Calculated properties

| compound | symmetry | method | remark | theoretical E_g [eV] | experiment |
|---|---|---|---|---|---|
| Cu2GeTe2S | Cc | r2SCAN+rVV10 | - | 0.00 | - |
| orthorhombic Sc3O4Cl | Cmcm | DFT-r2SCAN | - | 4.96 | - |
| trigonal SrGe4O9 | P321 | DFT-HSE06 | - | 5.22 | - |
| GeAsTe3 | P21/m | DFT-HSE06 | - | 0.00 | - |
| cubic NaTl2MoF6 | Fm-3m | r2SCAN+U | - | 3.02 | - |
| Na2MgSnS4 | I-4 | DFT-HSE06 | - | 3.49 | - |
| rhombohedral InSbTe2 | R3m | DFT-HSE06 | without spin-orbit coupling | 0.31 | - |
| alpha-Pt2Si | - | DFT-r2SCAN | - | 0.00 | - |
| monoclinic BiTeO4 | Cc | an optimally tuned hybrid with spin-orbit coupling | - | 3.97 | - |
| rhombohedral Rb2Ba(CO3)2 | R-3m | DFT-HSE06 | - | 5.35 | - |
| Mg2In2Te5 | P-3m1 | rev-vdW-DF2 | - | 0.31 | - |
| monoclinic Dy3BiO3 | C2/m | DFT-HSE06 | 4f levels left out | 0.69 | - |
| 6H-SiC | P63mc | DFT-HSE06 | - | 2.92 | band gap 3.02 eV (6H, 298 K) |
| orthorhombic BaLu2O4 | Pnma | DFT-HSE06 | - | 4.70 | - |
| AgHg2BSe4 | I-4 | DFT-HSE06 | - | 0.65 | - |
| stannite-type Cu2ZnSiTe4 | - | DFT-HSE06 | - | 1.12 | band gap 1.47 eV (stannite, 300 K, direct) |
| rhombohedral BiSc3(BO3)4 | R32 | G0W0 with spin-orbit coupling | - | 5.16 | - |
| orthorhombic HfGeTe3 | Pnma | DFT-HSE06 | - | 0.59 | - |
| AgHg2GaS4 | Pmn21 | DD-r2SCANH with spin-orbit coupling | - | 1.41 | - |
| monoclinic ScVTe2O8 | P21/c | DFT-HSE06 | - | 3.99 | - |
| triclinic LuWN2 | P-1 | r2SCAN+rVV10 | - | 0.37 | - |
| orthorhombic CsAg2NbSe4 | Ama2 | DFT-HSE06 | - | 2.37 | - |
| defect-spinel Al2S3 | - | DFT-HSE06 | - | 2.60 | Al2S3 (P61): band gap 4.1 eV |
| monoclinic Ga2Ti2O7 | P21/c | r2SCANh | - | 4.75 | - |